Simulation summary

Compound, Method, Remark, Result
amorphous Si60H40 at 2.170 g/cm³, r²SCAN+rVV10, a learned potential made the glass; this method failed its lab check; its conductivities tend to be low, harmonic (Allen-Feldman) thermal conductivity at 600 K 0.656 W/mK
glassy ZrTiO₄, r²SCAN+rVV10, a learned potential made the glass, "constant-volume specific heat (harmonic approximation, 100 K) 0.198 J/g·K; constant-volume specific heat (harmonic approximation, 150 K) 0.321 J/g·K; constant-volume specific heat (harmonic approximation, 200 K) 0.419 J/g·K; constant-volume specific heat (harmonic approximation, 250 K) 0.492 J/g·K; constant-volume specific heat (harmonic approximation, 300 K) 0.546 J/g·K; constant-volume specific heat (harmonic approximation, 400 K) 0.614 J/g·K"
glassy Ta₁₆.₉Y₁₂Si₃.₆O₆₇.₅, r²SCAN+rVV10, a learned potential made the glass, optical dielectric constant 3.95; static dielectric constant ε0 18.1
glassy Si₁₈.₃Ge₁₅O₆₆.₇, r²SCAN+rVV10, a learned potential made the glass; the cells have voids, minimum thermal conductivity at 300 K (Cahill-Pohl model) 0.84 W/mK; Cahill minimum lattice thermal conductivity κ_min at high temperature 0.92 W/mK; longitudinal speed of sound 4.74 km/s; vT 2.81 km/s